When In7AlSb8 (F-43m, cubic) is calculated with r²SCAN+rVV10, the crystal density is 5.52 g/cm³, the energy above the convex hull of competing phases is 5 meV atom⁻¹ and the cohesion energy is 2.99 eV per atom.
We ran r2SCAN meta-GGA on YThO3I (P4/nmm, tetragonal) and found that its volume is 19.7 Å3/atom.
When PtZn3(201) surface (Pmmn, orthorhombic) is calculated with r2SCAN meta-GGA, the specific surface energy is 1.04 J/m^2.
When GdSi62N (R3m) is calculated with r2SCAN meta-GGA, the volume is 20.1 Å3/atom.
We ran r²SCAN+rVV10 on Zn8SeS7 (Pm, monoclinic) and found that its calculated energy band gap is 2.45 eV.
We ran r2SCAN meta-GGA on rutile MgF2 (P42/mnm) and found that its magnetization M is 0.00 Bohr magnetons per atom.
When Mn2Ni3Bi4 (P42/m, tetragonal) is calculated with a learned potential, on slabs that it relaxed and DFT didn't, the Wulff-averaged surface energy from slabs optimized by a machine learning interatomic potential without DFT relaxation is 0.56 J/m^2, the surface area share of the dominant form in the equilibrium morphology (slabs relaxed by ML potential, not DFT) is 64 %, the flatness of the Wulff polyhedron based on surface slabs relaxed only with a machine-learned force field is 1, the equilibrium crystal shape (ECS) elongation from MLFF-relaxed slabs without DFT relaxation is 1.91 and the Wulff shape sphericity (MLIP-relaxed slabs, no DFT relaxation) is 0.84.
When CoNi2OsIr2Pt4 (P4/mmm, tetragonal) is calculated with r2SCAN meta-GGA, the formation energy is -0.07 eV per atom.
When MgCdSe2 (P-4m2, tetragonal) is calculated with HSE06+D3, the calculated energy band gap is 2.59 eV.
When CrSnAs2 (I212121, orthorhombic) is calculated with HSE06+D3 (remark: the magnetic order is undecided), the largest site-resolved magnetic moment is 3.47 Bohr magnetons, the magnetization is 0.49 T and the energy of the lowest non-ferromagnetic order relative to the ferromagnetic state is 2 meV per magnetic atom.
When Mn3H13P7O17 (P1, triclinic) is calculated with r²SCAN+U+rVV10, the volume is 11.9 Å3/atom.
We ran DD-r²SCANH with spin-orbit coupling on SiPSe (Pnna) and found that its calculated energy band gap is 2.91 eV.